At the r²SCAN+rVV10 level, hexagonal boron nitride (0001) grown on HgCdTe2(001) [zincblende (100)] shows an interfacial work of separation of 0.274 J/m^2, a closest atomic contact across the interface of 3.48 Å and an interface dipole potential of -0.252 eV.
At the r²SCAN+rVV10 level, cubic gallium nitride (110) grown on zinc-blende boron nitride (110) shows an interfacial work of separation of 1.08 J/m^2, a closest atomic contact across the interface of 1.45 Å and an interface dipole potential of -1.95 eV.